Simulation summary

BaFe4B4 [P42/n] / GGA-PBEsol / bulk modulus B 176 GPa